Simulation summary

r²SCAN+rVV10 predicts that amorphous Zn79In11Si10 oxide (remark: a learned potential made the glass) has a density (d) of 5.330 g/cm3, a Young's modulus E of 84.9 GPa, a mean number of nearest neighbours around a cation of 4.23, an average bond length of 1.970 Å and a formation energy relative to the pure elements of -1.77 eV atom⁻¹. r²SCAN predicts that amorphous FeCoGaTa alloy (atomic ratio Fe:Co:Ga:Ta = 61:14:14:11) (remark: a learned potential made the glass) has a density (d) of 9.315 g/cm3, a mean coordination number ⟨r⟩ of 12.4, an average bond length of 2.624 Å and a formation energy relative to the pure elements of 0.0498 eV atom⁻¹. r²SCAN gives a-Al–Zr–O (29 at.% Al, 9.2 at.% Zr and 61.8 at.% O) (remark: a learned potential made the glass) a static k value of 12.0. r²SCAN with HSE06's shift predicts that a-GeTeSe (atomic ratio Ge:Te:Se = 33:47:20) (remark: a learned potential made the glass) has a n at 1550 nm of 3.666. r²SCAN gives a-In–Si–Sn–O (18.6 at.% In, 9.5 at.% Si, 8.4 at.% Sn and 63.6 at.% O) (remark: a learned potential made the glass) a static k value of 11.8. r²SCAN with HSE06's shift predicts that a-Ca–Al–Si–O (16.6 at.% Ca, 15.8 at.% Al, 9.1 at.% Si and 58.5 at.% O) (remark: a learned potential made the glass) has a calculated Tauc bandgap Eg of 5.79 eV and a n at 633 nm of 1.651. r²SCAN predicts that a-Al–Si–La–O (17.9 at.% Al, 13.1 at.% Si, 6.4 at.% La and 62.6 at.% O) (remark: a learned potential made the glass) has a static k value of 8.87. r²SCAN predicts that a-Hf–Mg–Al–O–N (28.4 at.% Hf, 9.1 at.% Mg, 2 at.% Al, 44.2 at.% O and 16.4 at.% N) (remark: a learned potential made the glass) has a static k value of 19.3. r²SCAN with HSE06's shift predicts that a-Si–P–B–Al–O (12.5 at.% Si, 9.1 at.% P, 7.1 at.% B, 5.1 at.% Al and 66.2 at.% O) (remark: a learned potential made the glass) has a calculated Tauc bandgap Eg of 7.57 eV and a n at 633 nm of 1.500. r²SCAN+rVV10 gives a-Zr–Al–Ta–O (15.1 at.% Zr, 12.7 at.% Al, 6.5 at.% Ta and 65.6 at.% O) (remark: a learned potential made the glass) a density (d) of 5.448 g/cm3, a Young's modulus E of 133 GPa, a mean number of nearest neighbours around a cation of 5.71, an average bond length of 2.005 Å and a formation energy relative to the pure elements of -3.37 eV atom⁻¹. r²SCAN+rVV10 gives amorphous La52Ta31Mg9Hf8 oxide (remark: a learned potential made the glass) a density (d) of 7.047 g/cm3, a Young's modulus E of 92.6 GPa, a mean number of nearest neighbours around a cation of 6.47, an average bond length of 2.296 Å and a formation energy relative to the pure elements of -3.51 eV atom⁻¹. r²SCAN with HSE06's shift gives amorphous In86Sn14 oxide (remark: a learned potential made the glass) a n at 633 nm of 2.163. r²SCAN predicts that amorphous As36Ge28S36 (remark: a learned potential made the glass) has a static k value of 12.2. r²SCAN predicts that a-Sn–Zn–Mg–O (21.3 at.% Sn, 10.2 at.% Zn, 7.9 at.% Mg and 60.6 at.% O) (remark: a learned potential made the glass) has a static k value of 14.5. r²SCAN with HSE06's shift predicts that a-Zn–In–O (29.9 at.% Zn, 16.1 at.% In and 54 at.% O) (remark: a learned potential made the glass) has a n at 633 nm of 2.170. r²SCAN gives a-Al–Y–Hf–O (24.4 at.% Al, 7.7 at.% Y, 6.6 at.% Hf and 61.3 at.% O) (remark: a learned potential made the glass) a static k value of 12.2. r²SCAN with HSE06's shift predicts that a-GeSiSbTe (atomic ratio Ge:Si:Sb:Te = 11:13:25:51) (remark: a learned potential made the glass; this method failed a lab check: Tauc gap, between like materials) has a calculated Tauc bandgap Eg of 0.715 eV. a learned potential predicts that a-Si–Sr–O–N (22.3 at.% Si, 21.4 at.% Sr, 37.2 at.% O and 19.2 at.% N) has a mass per unit volume of 3.715 g/cm3, a number density n of 66.53 atoms/nm³ and a mean cation co-ordination number of 5.368. r²SCAN with HSE06's shift gives a-Si–B–La–Zn–O (23.6 at.% Si, 7.5 at.% B, 2.5 at.% La, 2.1 at.% Zn and 64.3 at.% O) (remark: a learned potential made the glass) a n at 633 nm of 1.519. r²SCAN with HSE06's shift predicts that a-Al–Hf–Zr–O (14.7 at.% Al, 12.9 at.% Hf, 8.2 at.% Zr and 64.2 at.% O) (remark: a learned potential made the glass) has a calculated Tauc bandgap Eg of 5.50 eV and a n at 633 nm of 1.976. r²SCAN with HSE06's shift predicts that a-In–Ga–O (37.6 at.% In, 2.4 at.% Ga and 60 at.% O) (remark: a learned potential made the glass) has a n at 633 nm of 2.149. r²SCAN+rVV10 predicts that a-Ta–Zn–Ti–Ge–O (16.9 at.% Ta, 6.2 at.% Zn, 5.5 at.% Ti, 3.9 at.% Ge and 67.4 at.% O) (remark: a learned potential made the glass) has a density (d) of 6.549 g/cm3, a Young's modulus E of 101 GPa, a mean number of nearest neighbours around a cation of 5.31, an average bond length of 1.946 Å and a formation energy relative to the pure elements of -2.75 eV atom⁻¹. r²SCAN predicts that amorphous NiCoP alloy (atomic ratio Ni:Co:P = 50:28:22) (remark: a learned potential made the glass) has a density (d) of 8.051 g/cm3, a mean coordination number ⟨r⟩ of 11.8, an average bond length of 2.464 Å and a formation energy relative to the pure elements of -0.216 eV atom⁻¹. r²SCAN+rVV10 predicts that amorphous Nb58Si35Ti7 oxide (remark: a learned potential made the glass) has a density (d) of 3.478 g/cm3, a Young's modulus E of 61.6 GPa, a mean number of nearest neighbours around a cation of 4.92, an average bond length of 1.845 Å and a formation energy relative to the pure elements of -2.89 eV atom⁻¹. r²SCAN gives amorphous NiAlTa alloy (atomic ratio Ni:Al:Ta = 63:29:8) (remark: a learned potential made the glass) a density (d) of 8.170 g/cm3, a mean coordination number ⟨r⟩ of 12.2, an average bond length of 2.567 Å and a formation energy relative to the pure elements of -0.360 eV atom⁻¹. r²SCAN with HSE06's shift predicts that a-Si–Al–Ba–O (18.7 at.% Si, 9.9 at.% Al, 9.5 at.% Ba and 61.8 at.% O) (remark: a learned potential made the glass) has a calculated Tauc bandgap Eg of 6.04 eV and a n at 633 nm of 1.618. HSE06 predicts that a-GeSiAsSe (atomic ratio Ge:Si:As:Se = 18:13:27:42) (remark: a learned potential made the glass) has a calculated band gap excluding tail states of 2.05 eV. r²SCAN with HSE06's shift predicts that a-Si–Ti–O (25.3 at.% Si, 8 at.% Ti and 66.7 at.% O) (remark: a learned potential made the glass) has a calculated Tauc bandgap Eg of 4.87 eV and a n at 633 nm of 1.599. r²SCAN predicts that a-GeSeS (atomic ratio Ge:Se:S = 31:15:54) (remark: a learned potential made the glass) has a static k value of 6.55. r²SCAN with HSE06's shift gives a-GeSbSe (atomic ratio Ge:Sb:Se = 34:27:39) (remark: a learned potential made the glass) a n at 1550 nm of 4.440. r²SCAN with HSE06's shift predicts that a-Si:H (76 at.% Si and 24 at.% H, mass density 2.107 g cm⁻³) (remark: a learned potential made the glass; this method failed a lab check: refractive index) has a n at 633 nm of 3.791. r²SCAN+rVV10 predicts that a-Hf–Al–La–Zr–O (16.5 at.% Hf, 9.3 at.% Al, 5.4 at.% La, 4.7 at.% Zr and 64.2 at.% O) (remark: a learned potential made the glass) has a density (d) of 7.095 g/cm3, a Young's modulus E of 142 GPa, a mean number of nearest neighbours around a cation of 6.07, an average bond length of 2.128 Å and a formation energy relative to the pure elements of -3.62 eV atom⁻¹.